Computed values

## Ag4BC [No. 123]
HSE06 results
formation energy: 1.3 eV atom⁻¹

## HgZnPd2Pt8 [No. 139]
vdW-DF2 results
formation energy: 0.0 eV atom⁻¹

## Sr2Rh3Sn [R-3m]
PBEsol results
formation energy: -0.5 eV atom⁻¹

## AuLaGe [No. 187]
HSE06 results
formation energy: -0.9 eV atom⁻¹

## ZrScBa2O6 [No. 225]
OFR2 results
formation energy: -3.2 eV atom⁻¹

## GaV2Ta [No. 123]
PET-OMAD-S (machine-learned potential) results
formation energy: -0.2 eV atom⁻¹

## RhNaK2I4Br2 [No. 12]
PBEsol results
formation energy: -1.2 eV atom⁻¹

## Sb6O8S [No. 148]
optPBE-vdW results
formation energy: -1.3 eV atom⁻¹

## RhBa4AsCl2 [No. 10]
r2SCAN+D3(BJ) results
formation energy: -1.6 eV atom⁻¹

## chalcopyrite GaCuSe2
PBEsol results
formation energy: -0.5 eV atom⁻¹
measured: formation enthalpy -316.6 kJ/mol

## AgBaSbSe3 [No. 11]
r2SCAN results
formation energy: -0.9 eV atom⁻¹

## InTi8 [No. 139]
PET-OMat-S (machine-learned potential) results
formation energy: 0.0 eV atom⁻¹

## MgSb2 [No. 33]
r2SCAN+D3(BJ)-ATM results
remark: doubtful: it includes the strain energy of another functional's geometry
formation energy: -0.2 eV atom⁻¹

## RbCs3TeHI [No. 107]
PET-MAD-S 1.6+D3(BJ) (machine-learned potential) results
formation energy: -1.2 eV atom⁻¹

## InAgSb [No. 129]
rSCAN results
formation energy: 0.1 eV atom⁻¹

## Rb2SrIn [P4/mmm]
r2SCAN results
formation energy: 0.1 eV atom⁻¹

## GaAlNa2Se4 [No. 82]
LDA results
remark: doubtful: it includes the strain energy of another functional's geometry
formation energy: -0.9 eV atom⁻¹

## Cu4AgRh [No. 216]
MS-B86bl results
formation energy: 0.1 eV atom⁻¹

## Mg4Au4Al3Ga [P-43m]
PET-OMAD-S (machine-learned potential) results
formation energy: -0.4 eV atom⁻¹

## AgMg3Zn2 [Amm2]
LDA results
formation energy: -0.1 eV atom⁻¹

## Hf3TaCN3 [P4/mmm]
r2SCAN results
formation energy: -1.6 eV atom⁻¹

## Ir2B [P63/mmc]
PBEsol results
formation energy: -0.2 eV atom⁻¹

## Sn2GeSi7 [R3m]
SevenNet-0 (machine-learned potential) results
formation energy: 0.1 eV atom⁻¹

## CoPtHf4 [No. 123]
HSE06 results
formation energy: -0.6 eV atom⁻¹